rev-vdW-DF2 run on OH-terminated amorphous SiO2 (4.1 OH nm⁻²), band of the Si-O stretch of OH bonded to Si (mixed with the bend of OH bonded to Si; motion of the slab's own bonds; the higher in wavenumber of 2 such; one mode per cell) at the reacting site after the step O-H* + O-MoCl4* → (O)2MoCl3* + HCl (earlier: MoCl5 binds at O-H and loses Cl as HCl), simulation cell of 1.5 nm² (remark: not checked against measurements; one small patch, and a learned potential made the glass; another conformer than in r2SCAN+rVV10; the product may have lower forms) finished: per-cell infrared absorption intensity for light polarized normal to the surface = 46 km/mol